## Si, Zn-Co pair (Zn$_{Si}$–Co$_{i}$), charge -1, spin 1, about C3v symmetry, nucleus: Zn with 4 Si at 2.30 to 2.43 Å and 1 Co at 2.40 Å, part of the defect, 2.4 Å from the atom with the most spin
DD-PBE0 on HSE06 geometries results
zinc-67 nuclear quadrupole coupling constant (NQCC): -26.2 MHz
spin-up minus spin-down electron count in the atom's Voronoi cell: 0.077 electrons

## ZnO, Pd replacing Zn (Pd$_{Zn}$), charge -1, spin 1/2, about Cs symmetry, nucleus: Zn with 4 O at 1.95 to 1.98 Å, 2.96 Å from the atom with the most spin, mean of 2 alike
DD-PBE0 on HSE06 geometries results
zinc-67 nuclear quadrupole coupling constant (NQCC): -7.09 MHz
spin-up minus spin-down electron count in the atom's Voronoi cell: 0.009 electrons